| compound | system | method | remark | highest harmonic wavenumber of the defect with the host atoms frozen [cm⁻¹] | AIM charge q(F) of that atom [e] |
|---|---|---|---|---|---|
| substitutional F at the O site in low-density amorphous InGaZnO4 (ρ = 5.24 g/cm³) | charge -1, as a fluoride ion, with two electrons trapped near it, with F bonded to Zn at 2.07 Å, In at 2.20 Å, Zn at 2.42 Å | r²SCAN | a learned potential made the glass; in a larger cell the conduction band may take its electrons | 334 | -0.82 |